| formula | space group | system | method | D(E) averaged from about 0.4 eV below to about 0.4 eV above EF [states/eV per atom] |
|---|---|---|---|---|
| Ca₄Al₃Si | Pmm2 | Alᵢ⁰ defect, 32-site supercell | HSE06 | 0.391 |